Pd₅AgAu₂ in Pbam by r²SCAN -> Pd 4d orbital occupancy per atom 9.4, DOS-weighted average of E − EF over occupied Pd 4d states -2.11 eV, Ag 4d orbital occupancy per atom 9.8, DOS-weighted average of E − EF over occupied Ag 4d states -4.15 eV, Au 5d orbital occupancy per atom 9.7, DOS-weighted average of E − EF over occupied Au 5d states -3.92 eV
RbSb in P21/c by r²SCAN+rVV10 -> Rb 4p orbital occupancy per atom 6.0, barycentre of the filled part of the Rb 4p band referenced to the valence band edge Ev -12.09 eV, Sb 5s orbital occupancy per atom 1.7, barycentre of the filled part of the Sb 5s band referenced to the valence band edge Ev -8.62 eV, Sb 5p orbital occupancy per atom 3.9, barycentre of the filled part of the Sb 5p band referenced to the valence band edge Ev -1.77 eV
Sr₂ZnNpS₅ in Cmc2₁ by r²SCAN -> Zn 3d orbital occupancy per atom 10, barycentre of the filled part of the Zn 3d band referenced to the valence band edge Ev -6.19 eV, Np 6d orbital occupancy per atom 2.4, Np 5f orbital occupancy per atom 3.9, barycentre of the filled part of the Np 5f band referenced to the valence band edge Ev -0.68 eV, S 3p orbital occupancy per atom 5.0
NaCl-type PaC by r²SCAN -> Pa 6d orbital occupancy per atom 2.7, Pa 5f orbital occupancy per atom 1.4, DOS-weighted average of E − EF over occupied Pa 5f states -1.45 eV, C 2p orbital occupancy per atom 2.9, DOS-weighted average of E − EF over occupied C 2p states -2.23 eV
CaVSi4O10 in P4/ncc by r²SCAN+U -> V 3d orbital occupancy per atom 3.4, barycentre of the filled part of the V 3d band referenced to the valence band edge Ev -1.08 eV, Si 3p orbital occupancy per atom 0.9, barycentre of the filled part of the Si 3p band referenced to the valence band edge Ev -7.77 eV, O 2p orbital occupancy per atom 5.1, barycentre of the filled part of the O 2p band referenced to the valence band edge Ev -5.72 eV
Cu2Zn8Ga in C2/m by r²SCAN -> Cu 3d orbital occupancy per atom 9.8, DOS-weighted average of E − EF over occupied Cu 3d states -3.38 eV, Zn 3d orbital occupancy per atom 10, DOS-weighted average of E − EF over occupied Zn 3d states -7.79 eV, Ga 4s orbital occupancy per atom 1.7, DOS-weighted average of E − EF over occupied Ga 4s states -6.80 eV
Ag₂PbAuCl₆ in P-1 by r²SCAN+rVV10 -> Ag 4d orbital occupancy per atom 9.9, barycentre of the filled part of the Ag 4d band referenced to the valence band edge Ev -2.14 eV, Pb 6s orbital occupancy per atom 2.0, barycentre of the filled part of the Pb 6s band referenced to the valence band edge Ev -6.93 eV, Pb 6p orbital occupancy per atom 1.3, Au 5d orbital occupancy per atom 9.4
Ba₃Pd₂Sn₂ in Pbcm by r²SCAN -> Sn 5p orbital occupancy per atom 3.7, DOS-weighted average of E − EF over occupied Sn 5p states -1.56 eV
Rb₂BiScTe₄ in P2/m by r²SCAN+rVV10 -> Rb 4p orbital occupancy per atom 6.0, barycentre of the filled part of the Rb 4p band referenced to the valence band edge Ev -11.18 eV, Bi 6s orbital occupancy per atom 2.0, barycentre of the filled part of the Bi 6s band referenced to the valence band edge Ev -10.27 eV, Bi 6p orbital occupancy per atom 2.5, Sc 3d orbital occupancy per atom 1.6
CuCrTiS₄ in Pnma by r²SCAN -> S 3p orbital occupancy per atom 4.7, barycentre of the filled part of the S 3p band referenced to the valence band edge Ev -3.55 eV
Ac3RuO8 in C2/m by r²SCAN -> Ac 6d orbital occupancy per atom 1.0, barycentre of the filled part of the Ac 6d band referenced to the valence band edge Ev -2.39 eV, Ac 5f orbital occupancy per atom 0.4, barycentre of the filled part of the Ac 5f band referenced to the valence band edge Ev -1.90 eV, Ru 4d orbital occupancy per atom 5.3, barycentre of the filled part of the Ru 4d band referenced to the valence band edge Ev -5.42 eV
SrPt₂Al in Pnma by r²SCAN -> Pt 5d orbital occupancy per atom 9.3, DOS-weighted average of E − EF over occupied Pt 5d states -3.08 eV, Al 3p orbital occupancy per atom 2.1, DOS-weighted average of E − EF over occupied Al 3p states -3.59 eV
La₄AuTeSe₂ in P2/m by r²SCAN+rVV10 -> La 5d orbital occupancy per atom 2.2, DOS-weighted average of E − EF over occupied La 5d states -2.64 eV, La 4f orbital occupancy per atom 0.2, DOS-weighted average of E − EF over occupied La 4f states -2.50 eV, Au 5d orbital occupancy per atom 9.5, DOS-weighted average of E − EF over occupied Au 5d states -5.00 eV
SrCuVTe₃ in P2₁/m by r²SCAN+rVV10 -> Cu 3d orbital occupancy per atom 9.8, DOS-weighted average of E − EF over occupied Cu 3d states -2.65 eV, V 3d orbital occupancy per atom 3.8, DOS-weighted average of E − EF over occupied V 3d states -1.30 eV, Te 5s orbital occupancy per atom 1.8, DOS-weighted average of E − EF over occupied Te 5s states -11.19 eV
KFePt₃O₈ in Cm by r²SCAN -> O 2p orbital occupancy per atom 4.9, barycentre of the filled part of the O 2p band referenced to the valence band edge Ev -4.26 eV
Ba₇In₂SbN₂ in Cmmm by r²SCAN+rVV10 -> Ba 5p orbital occupancy per atom 6.0, DOS-weighted average of E − EF over occupied Ba 5p states -13.77 eV, In 5s orbital occupancy per atom 1.5, DOS-weighted average of E − EF over occupied In 5s states -4.81 eV, In 5p orbital occupancy per atom 2.8, DOS-weighted average of E − EF over occupied In 5p states -0.78 eV
Zr₂SiAsS₂ in P-4m2 by r²SCAN -> S 3p orbital occupancy per atom 4.6, DOS-weighted average of E − EF over occupied S 3p states -4.87 eV
La₂Pd₅Si₃ in Cmc2₁ by r²SCAN -> La 5d orbital occupancy per atom 2.0, DOS-weighted average of E − EF over occupied La 5d states -2.48 eV, La 4f orbital occupancy per atom 0.2, DOS-weighted average of E − EF over occupied La 4f states -2.00 eV, Pd 4d orbital occupancy per atom 9.2, DOS-weighted average of E − EF over occupied Pd 4d states -3.57 eV
Ru2AlGe in Pmma by r²SCAN -> Ge 4p orbital occupancy per atom 2.5, DOS-weighted average of E − EF over occupied Ge 4p states -4.56 eV
Fe₂TiSn in P4/mmm by r²SCAN -> Sn 5p orbital occupancy per atom 3.3, DOS-weighted average of E − EF over occupied Sn 5p states -3.52 eV
Sr₂PdCuIn₄ in Amm2 by r²SCAN -> Pd 4d orbital occupancy per atom 9.4, DOS-weighted average of E − EF over occupied Pd 4d states -3.17 eV, Cu 3d orbital occupancy per atom 9.7, DOS-weighted average of E − EF over occupied Cu 3d states -3.15 eV, In 5s orbital occupancy per atom 1.3, DOS-weighted average of E − EF over occupied In 5s states -5.51 eV
Ga₄GeS₇ in Pc by r²SCAN -> Ga 4s orbital occupancy per atom 1.0, barycentre of the filled part of the Ga 4s band referenced to the valence band edge Ev -7.47 eV, Ga 4p orbital occupancy per atom 1.7, Ge 4s orbital occupancy per atom 1.8, barycentre of the filled part of the Ge 4s band referenced to the valence band edge Ev -5.81 eV, Ge 4p orbital occupancy per atom 1.8
FrSbBrF₃ in P-1 by r²SCAN -> Sb 5s orbital occupancy per atom 1.7, barycentre of the filled part of the Sb 5s band referenced to the valence band edge Ev -6.03 eV, Sb 5p orbital occupancy per atom 1.3, barycentre of the filled part of the Sb 5p band referenced to the valence band edge Ev -3.86 eV, Br 4p orbital occupancy per atom 5.6, barycentre of the filled part of the Br 4p band referenced to the valence band edge Ev -0.79 eV
Y5Ga2As in I4/mcm by r²SCAN -> As 4s orbital occupancy per atom 1.6, DOS-weighted average of E − EF over occupied As 4s states -11.22 eV, As 4p orbital occupancy per atom 4.0, DOS-weighted average of E − EF over occupied As 4p states -3.31 eV